orthorhombic Sc2InAl2N5 [Imm2], neutral indium-on-aluminum antisite defect (InAl) (site 1 of 2), 50-atom cell, μ_i = μ_i(pure element) by TM (remark: doubtful: it includes the strain energy of another functional's geometry) => formation energy 3.10 eV